Calculated properties

Q: What does DFT-r2SCAN give for MoZnAl2 (I4/mmm)?
A: The room-temperature resistivity is 14.0 uOhm cm.

Q: What does DFT-r2SCAN give for intermetallic Sc4MgAg3 (Pmmm)?
A: The room-temperature resistivity is 38.5 uOhm cm.

Task: estimate the DFT-r2SCAN result for holmium cobalt boride (HoCo3B2) (P6/mmm).
Answer: room-temperature resistivity 16.8 uOhm cm

Task: estimate the DFT-r2SCAN result for intermetallic ScCuAl4 (I4/mmm).
Answer: room-temperature resistivity 15.2 uOhm cm

Q: What does DFT-r2SCAN give for intermetallic PtHg2 (P4/mmm)?
A: The room-temperature resistivity is 9.9 uOhm cm.

Task: estimate the DFT-r2SCAN result for intermetallic Sc4RuGa3 (P4/mmm).
Answer: room-temperature resistivity 21.7 uOhm cm

Task: estimate the DFT-PBEsol result for Ni4GeSi3 (Pm).
Answer: room-temperature resistivity 9.4 uOhm cm

Q: What does DFT-PBEsol give for scandium cobalt boride (ScCoB2) (Cmcm)?
A: The room-temperature resistivity is 17.1 uOhm cm.

Task: estimate the DFT-PBEsol result for niobium technetium nickel boride (Nb5TcNi2B6) (Amm2).
Answer: room-temperature resistivity 31.5 uOhm cm

Task: estimate the DFT-r2SCAN result for calcium aluminum germanide (Ca3Al2Ge2) (Immm).
Answer: room-temperature resistivity 48.7 uOhm cm

Q: What does DFT-r2SCAN give for scandium zinc aluminum germanide (Sc3ZnAl7Ge) (I4/mmm)?
A: The room-temperature resistivity is 18.7 uOhm cm.

Task: estimate the DFT-r2SCAN result for intermetallic Mg2Ni9Ga8 (R-3m).
Answer: room-temperature resistivity 9.5 uOhm cm

Q: What does DFT-r2SCAN give for Sc2PS (R-3m)?
A: The room-temperature resistivity is 15.0 uOhm cm.

Q: What does DFT-r2SCAN give for intermetallic Cu2In3Al (P-4m2)?
A: The room-temperature resistivity is 5.5 uOhm cm.

Task: estimate the DFT-PBEsol result for intermetallic Sc2HfAu6 (I4/mmm).
Answer: room-temperature resistivity 16.9 uOhm cm

Q: What does DFT-r2SCAN give for cesium cobalt arsenide (CsCo2As2) (I4/mmm)?
A: The room-temperature resistivity is 21.9 uOhm cm.

Task: estimate the DFT-r2SCAN result for scandium zirconium indium nitride (ScZrInN) (P63mc).
Answer: room-temperature resistivity 15.2 uOhm cm

Task: estimate the DFT-r2SCAN result for SrPtSb (P-6m2).
Answer: room-temperature resistivity 25.8 uOhm cm

Q: What does DFT-r2SCAN give for CaCu4Au (P-6m2)?
A: The room-temperature resistivity is 7.5 uOhm cm.

Q: What does DFT-r2SCAN give for intermetallic Sc6OsCu5 (Immm)?
A: The room-temperature resistivity is 26.6 uOhm cm.

Task: estimate the DFT-r2SCAN result for lanthanum zinc silicide (LaZn2Si2) (I4/mmm).
Answer: room-temperature resistivity 20.8 uOhm cm

Task: estimate the DFT-r2SCAN result for scandium hafnium indium nitride (ScHfInN) (P63mc).
Answer: room-temperature resistivity 12.9 uOhm cm

Q: What does DFT-r2SCAN give for FeSi-type PdGa?
A: The room-temperature resistivity is 14.5 uOhm cm.

Q: What does DFT-PBEsol give for manganese osmium boride (MnOs3B8) (P63/mmc)?
A: The room-temperature resistivity is 16.0 uOhm cm.